r²SCAN gives an O atom (bonded to 3 Ga; 3.75 Å from the defect) at interstitial H (charge -1; as a hydroxyl; nearest metals Ga at 2.3 Å, Ga at 2.4 Å, In at 2.6 Å, Ga at 2.8 Å and Ga at 3.0 Å) in amorphous oxide of In and Ga in the atomic ratio 1:5 (remark: not checked against measurements; a learned potential made the glass; metals trap two of the electrons, and in HSE06 such forms are almost never as stable as charge +1; without the cell's charged background, about 0.2 eV higher per unit of positive charge; with the core hole its sign may differ) an initial-state oxygen 1s core-electron binding energy minus its mean value in the film without defects of -0.38 eV and an O 1s binding energy shift in the initial-state approximation, relative to the same atom without the defect of 0.02 eV.
r²SCAN predicts that an O atom (bonded to 4 In; 2.82 Å from the defect) at interstitial H (charge -1; as H on metal; nearest metals In at 1.9 Å, In at 2.3 Å, In at 2.9 Å, Ga at 3.1 Å and Ga at 3.4 Å) in amorphous InGaZnO_x (In/Ga/Zn molar ratio 10/1/1) (remark: not checked against measurements; a learned potential made the glass; usually not the lowest form at this charge; without the cell's charged background, about 0.2 eV higher per unit of positive charge; with the core hole its sign may differ) has an initial-state oxygen 1s core-electron binding energy minus its mean value in the film without defects of -0.19 eV and an O 1s binding energy shift in the initial-state approximation, relative to the same atom without the defect of -0.03 eV.
r²SCAN gives an O atom (bonded to 3 In and 1 Zn; 3.09 Å from the defect) at interstitial H (charge -1; as H on metal; nearest metals Zn at 1.6 Å, In at 2.1 Å, In at 2.9 Å, In at 3.0 Å and In at 3.1 Å) in amorphous InGaZnO_x (In/Ga/Zn molar ratio 4/2/3) (remark: not checked against measurements; a learned potential made the glass; usually not the lowest form at this charge; without the cell's charged background, about 0.2 eV higher per unit of positive charge; with the core hole its sign may differ) an initial-state oxygen 1s core-electron binding energy minus its mean value in the film without defects of 0.03 eV and an O 1s binding energy shift in the initial-state approximation, relative to the same atom without the defect of -0.10 eV.
r²SCAN gives an O atom (bonded to 1 In, 1 Ga and 1 Zn; 2.82 Å from the defect) at an O vacancy holding one H (charge -1; as H on metal; the missing O was bonded to 1 Ga and 2 Zn; nearest metals Ga at 1.7 Å, Zn at 1.9 Å, Zn at 2.1 Å, Ga at 3.2 Å and Ga at 3.6 Å) in amorphous InGaZnO4 (remark: not checked against measurements; a learned potential made the glass; it may ionize in a larger cell; metals trap two of the electrons, and in HSE06 such forms are almost never as stable as charge +1; without the cell's charged background, about 0.2 eV higher per unit of positive charge; with the core hole its sign may differ) an initial-state oxygen 1s core-electron binding energy minus its mean value in the film without defects of -0.11 eV and an O 1s binding energy shift in the initial-state approximation, relative to the same atom without the defect of 0.23 eV.
r²SCAN gives an O atom (bonded to 3 Ga; to 4 Ga without the defect; 3.07 Å from the defect) at interstitial H (charge +1; as a hydroxyl; nearest metals Ga at 2.2 Å, Ga at 2.3 Å, Ga at 2.6 Å, Ga at 2.9 Å and Ga at 2.9 Å) in Ga2O3 in the amorphous phase (remark: not checked against measurements; a learned potential made the glass; includes a lasting rearrangement of the glass; without the cell's charged background, about 0.2 eV higher per unit of positive charge; with the core hole its sign may differ) an initial-state oxygen 1s core-electron binding energy minus its mean value in the film without defects of 0.52 eV and an O 1s binding energy shift in the initial-state approximation, relative to the same atom without the defect of 0.49 eV.
r²SCAN predicts that an O atom (bonded to 1 In and 2 Ga; 3.10 Å from the defect) at an O vacancy holding one H (charge +1; as H on metal; the missing O was bonded to 1 In and 2 Ga; nearest metals Ga at 1.9 Å, Ga at 1.9 Å, In at 2.7 Å, Zn at 3.4 Å and In at 3.5 Å) in amorphous InGaZnO_x (In/Ga/Zn molar ratio 1/3/2) (remark: not checked against measurements; a learned potential made the glass; without the cell's charged background, about 0.2 eV higher per unit of positive charge; with the core hole its sign may differ) has an initial-state oxygen 1s core-electron binding energy minus its mean value in the film without defects of 0.46 eV and an O 1s binding energy shift in the initial-state approximation, relative to the same atom without the defect of 0.22 eV.
r²SCAN predicts that an O atom (bonded to 4 In; 3.73 Å from the defect) at an O vacancy (charge 0; the missing O was bonded to 4 In; nearest metals In at 1.8 Å, In at 2.2 Å, In at 2.3 Å, In at 2.5 Å and In at 3.7 Å) in amorphous InGaZnO_x (In/Ga/Zn molar ratio 5/1/3) (remark: not checked against measurements; a learned potential made the glass; with the core hole its sign may differ) has an initial-state oxygen 1s core-electron binding energy minus its mean value in the film without defects of 0.33 eV and an O 1s binding energy shift in the initial-state approximation, relative to the same atom without the defect of -0.18 eV.
r²SCAN predicts that an O atom (bonded to 2 In and 1 Ga; 3.58 Å from the defect) at an O vacancy holding one H (charge +1; as H on metal; the missing O was bonded to 2 In and 1 Ga; nearest metals In at 2.1 Å, In at 2.1 Å, Ga at 2.8 Å, Zn at 3.7 Å and Ga at 3.9 Å) in amorphous InGaZnO_x (In/Ga/Zn molar ratio 2/1/1) (remark: not checked against measurements; a learned potential made the glass; includes a lasting rearrangement of the glass; without the cell's charged background, about 0.2 eV higher per unit of positive charge; with the core hole its sign may differ) has an initial-state oxygen 1s core-electron binding energy minus its mean value in the film without defects of -0.09 eV and an O 1s binding energy shift in the initial-state approximation, relative to the same atom without the defect of 0.02 eV.
r²SCAN gives an O atom (bonded to 2 In and 1 Ga; to 2 In and 2 Ga without the defect; 3.71 Å from the defect) at an O vacancy holding one H (charge -1; as H on metal; the missing O was bonded to 2 In and 1 Ga; nearest metals Ga at 1.5 Å, In at 2.0 Å, In at 2.4 Å, Ga at 3.0 Å and Ga at 3.4 Å) in amorphous In-Ga oxide (In:Ga = 1:2) (remark: not checked against measurements; a learned potential made the glass; metals trap two of the electrons, and in HSE06 such forms are almost never as stable as charge +1; without the cell's charged background, about 0.2 eV higher per unit of positive charge; with the core hole its sign may differ) an initial-state oxygen 1s core-electron binding energy minus its mean value in the film without defects of -0.85 eV and an O 1s binding energy shift in the initial-state approximation, relative to the same atom without the defect of -0.34 eV.
r²SCAN gives an O atom (bonded to 4 Zn; 2.65 Å from the defect) at interstitial H (charge +1; as a hydroxyl; nearest metals Zn at 2.4 Å, Zn at 2.6 Å, Zn at 2.6 Å, Zn at 3.0 Å and Ga at 3.0 Å) in amorphous oxide of Ga and Zn in the atomic ratio 1:5 (remark: not checked against measurements; a learned potential made the glass; without the cell's charged background, about 0.2 eV higher per unit of positive charge; with the core hole its sign may differ) an initial-state oxygen 1s core-electron binding energy minus its mean value in the film without defects of 0.42 eV and an O 1s binding energy shift in the initial-state approximation, relative to the same atom without the defect of 0.14 eV.
r²SCAN gives an O atom (bonded to 3 Ga; 3.70 Å from the defect) at an O vacancy (charge 0; the missing O was bonded to 1 In and 2 Ga; nearest metals In at 1.4 Å, Ga at 2.0 Å, Ga at 2.5 Å, Zn at 3.5 Å and Ga at 3.5 Å) in amorphous InGaZnO_x (In/Ga/Zn molar ratio 2/3/1) (remark: not checked against measurements; a learned potential made the glass; with the core hole its sign may differ) an initial-state oxygen 1s core-electron binding energy minus its mean value in the film without defects of -0.83 eV and an O 1s binding energy shift in the initial-state approximation, relative to the same atom without the defect of 0.01 eV.
r²SCAN predicts that an O atom (bonded to 1 In and 3 Zn; 3.05 Å from the defect) at interstitial H (charge -1; as a hydroxyl; nearest metals Zn at 2.2 Å, In at 2.4 Å, In at 2.6 Å, In at 2.7 Å and Ga at 3.0 Å) in amorphous InGaZnO_x (In/Ga/Zn molar ratio 3/1/2) (remark: not checked against measurements; a learned potential made the glass; metals trap two of the electrons, and in HSE06 such forms are almost never as stable as charge +1; without the cell's charged background, about 0.2 eV higher per unit of positive charge; with the core hole its sign may differ) has an initial-state oxygen 1s core-electron binding energy minus its mean value in the film without defects of 0.03 eV and an O 1s binding energy shift in the initial-state approximation, relative to the same atom without the defect of -0.27 eV.
r²SCAN predicts that an O atom (bonded to 1 In, 1 Ga and 1 Zn; 3.36 Å from the defect) at interstitial H (charge +1; as a hydroxyl; nearest metals In at 2.5 Å, Ga at 2.5 Å, In at 2.6 Å, Ga at 3.0 Å and Ga at 3.0 Å) in amorphous InGaZnO_x (In/Ga/Zn molar ratio 1/2/1) (remark: not checked against measurements; a learned potential made the glass; includes a lasting rearrangement of the glass; without the cell's charged background, about 0.2 eV higher per unit of positive charge; with the core hole its sign may differ) has an initial-state oxygen 1s core-electron binding energy minus its mean value in the film without defects of -0.10 eV and an O 1s binding energy shift in the initial-state approximation, relative to the same atom without the defect of 0.02 eV.
r²SCAN gives an O atom (bonded to 1 In, 2 Ga and 1 Zn; to 1 In and 2 Ga without the defect; 3.53 Å from the defect) at an O vacancy (charge 0; the missing O was bonded to 2 In and 1 Zn; nearest metals In at 1.6 Å, In at 2.3 Å, Ga at 2.8 Å, Zn at 2.9 Å and Ga at 3.4 Å) in amorphous InGaZnO_x (In/Ga/Zn molar ratio 3/2/1) (remark: not checked against measurements; a learned potential made the glass; with the core hole its sign may differ) an initial-state oxygen 1s core-electron binding energy minus its mean value in the film without defects of 0.47 eV and an O 1s binding energy shift in the initial-state approximation, relative to the same atom without the defect of 0.01 eV.
r²SCAN predicts that an O atom (bonded to 1 In and 3 Zn; 3.69 Å from the defect) at an O vacancy holding two H (charge 0; as two H on metals; the missing O was bonded to 2 In and 2 Zn; nearest metals Zn at 1.9 Å, In at 2.1 Å, In at 2.2 Å, Zn at 3.0 Å and Zn at 3.3 Å) in amorphous oxide of In and Zn in the atomic ratio 1:2 (remark: not checked against measurements; a learned potential made the glass; with the core hole its sign may differ) has an initial-state oxygen 1s core-electron binding energy minus its mean value in the film without defects of 0.10 eV and an O 1s binding energy shift in the initial-state approximation, relative to the same atom without the defect of 0.01 eV.
r²SCAN predicts that an O atom (bonded to 3 In and 1 Ga; 2.77 Å from the defect) at an O vacancy (charge 0; the missing O was bonded to 4 In; nearest metals In at 1.8 Å, In at 2.2 Å, In at 2.3 Å, In at 2.4 Å and Ga at 3.6 Å) in amorphous oxide of In and Ga in the atomic ratio 3:1 (remark: not checked against measurements; a learned potential made the glass; with the core hole its sign may differ) has an initial-state oxygen 1s core-electron binding energy minus its mean value in the film without defects of -0.12 eV and an O 1s binding energy shift in the initial-state approximation, relative to the same atom without the defect of -0.33 eV.
r²SCAN predicts that an O atom (bonded to 2 In and 2 Zn; 3.18 Å from the defect) at an O vacancy holding two H (charge +2; as one H on metal and a hydroxyl; the missing O was bonded to 2 In and 1 Zn; nearest metals Zn at 1.9 Å, In at 2.0 Å, In at 2.3 Å, In at 3.2 Å and In at 3.4 Å) in amorphous oxide of In and Zn in the atomic ratio 1:1 (remark: not checked against measurements; a learned potential made the glass; without the cell's charged background, about 0.2 eV higher per unit of positive charge; with the core hole its sign may differ) has an initial-state oxygen 1s core-electron binding energy minus its mean value in the film without defects of 0.24 eV and an O 1s binding energy shift in the initial-state approximation, relative to the same atom without the defect of 0.10 eV.
r²SCAN predicts that an O atom (bonded to 1 In and 2 Ga; to 2 In and 2 Ga without the defect; 2.56 Å from the defect) at interstitial H (charge -1; as H on metal; nearest metals Ga at 1.7 Å, In at 2.0 Å, In at 2.7 Å, Ga at 3.0 Å and In at 3.6 Å) in amorphous oxide of In and Ga in the atomic ratio 1:1 (remark: not checked against measurements; a learned potential made the glass; usually not the lowest form at this charge; without the cell's charged background, about 0.2 eV higher per unit of positive charge; with the core hole its sign may differ) has an initial-state oxygen 1s core-electron binding energy minus its mean value in the film without defects of -0.31 eV and an O 1s binding energy shift in the initial-state approximation, relative to the same atom without the defect of -0.23 eV.
r²SCAN gives an O atom (bonded to 4 In; 3.57 Å from the defect) at interstitial H (charge -1; as H on metal; nearest metals In at 1.9 Å, In at 2.0 Å, In at 2.2 Å, In at 3.2 Å and Zn at 3.3 Å) in amorphous oxide of In and Zn in the atomic ratio 5:1 (remark: not checked against measurements; a learned potential made the glass; usually not the lowest form at this charge; without the cell's charged background, about 0.2 eV higher per unit of positive charge; with the core hole its sign may differ) an initial-state oxygen 1s core-electron binding energy minus its mean value in the film without defects of 0.11 eV and an O 1s binding energy shift in the initial-state approximation, relative to the same atom without the defect of -0.26 eV.
r²SCAN predicts that an O atom (neighbours Ga at 1.80 Å (which has 4 O), Ga at 1.85 Å (4 O), Zn at 2.06 Å (4 O); 3.22 Å from the defect) at an O vacancy (charge +2; the missing O was bonded to 2 Ga and 1 Zn; nearest metals Ga at 1.8 Å, Zn at 2.0 Å, Ga at 2.7 Å, Zn at 3.0 Å and Zn at 3.5 Å) in amorphous InGaZnO_x (In/Ga/Zn molar ratio 1/3/6) (remark: not checked against measurements; a learned potential made the glass; includes a lasting rearrangement of the glass; without the cell's charged background, about 0.2 eV higher per unit of positive charge; with the core hole its sign may differ) has an initial-state oxygen 1s core-electron binding energy minus its mean value in the film without defects of -0.12 eV and an O 1s binding energy shift in the initial-state approximation, relative to the same atom without the defect of -0.76 eV.
r²SCAN predicts that an O atom (bonded to 1 In and 3 Zn; 3.86 Å from the defect) at interstitial H (charge -1; as H on metal; nearest metals Zn at 1.7 Å, Zn at 1.8 Å, Zn at 2.4 Å, Zn at 2.6 Å and Zn at 2.6 Å) in amorphous InGaZnO_x (In/Ga/Zn molar ratio 1/1/4) (remark: not checked against measurements; a learned potential made the glass; usually not the lowest form at this charge; without the cell's charged background, about 0.2 eV higher per unit of positive charge; with the core hole its sign may differ) has an initial-state oxygen 1s core-electron binding energy minus its mean value in the film without defects of 0.14 eV and an O 1s binding energy shift in the initial-state approximation, relative to the same atom without the defect of 0.03 eV.
r²SCAN gives an O atom (bonded to 2 In and 1 Zn; 3.42 Å from the defect) at interstitial H (charge -1; as H on metal; nearest metals In at 1.9 Å, In at 2.1 Å, In at 2.9 Å, In at 3.2 Å and In at 3.7 Å) in amorphous In-Ga-Zn oxide (In:Ga:Zn = 3:1:1) (remark: not checked against measurements; a learned potential made the glass; usually not the lowest form at this charge; includes a lasting rearrangement of the glass; without the cell's charged background, about 0.2 eV higher per unit of positive charge; with the core hole its sign may differ) an initial-state oxygen 1s core-electron binding energy minus its mean value in the film without defects of -0.35 eV and an O 1s binding energy shift in the initial-state approximation, relative to the same atom without the defect of -0.05 eV.
r²SCAN predicts that an O atom (neighbours Zn at 2.01 Å (which has 4 O), Zn at 2.02 Å (4 O), In at 2.07 Å (4 O), Zn at 2.13 Å (5 O); 2.55 Å from the defect) at an O vacancy (charge 0; the missing O was bonded to 3 In and 2 Zn; nearest metals In at 1.5 Å, Zn at 2.2 Å, Zn at 2.3 Å, In at 2.6 Å and In at 2.6 Å) in amorphous oxide of In and Zn in the atomic ratio 1:5 (remark: not checked against measurements; a learned potential made the glass; with the core hole its sign may differ) has an initial-state oxygen 1s core-electron binding energy minus its mean value in the film without defects of 0.50 eV and an O 1s binding energy shift in the initial-state approximation, relative to the same atom without the defect of 0.78 eV.
r²SCAN gives an O atom (bonded to 4 Zn; 3.66 Å from the defect) at interstitial H (charge +1; as a hydroxyl; nearest metals Zn at 2.5 Å, Zn at 2.7 Å, Zn at 2.8 Å, Ga at 2.8 Å and Ga at 3.1 Å) in amorphous oxide of Ga and Zn in the atomic ratio 1:2 (remark: not checked against measurements; a learned potential made the glass; includes a lasting rearrangement of the glass; without the cell's charged background, about 0.2 eV higher per unit of positive charge; with the core hole its sign may differ) an initial-state oxygen 1s core-electron binding energy minus its mean value in the film without defects of -0.37 eV and an O 1s binding energy shift in the initial-state approximation, relative to the same atom without the defect of 0.11 eV.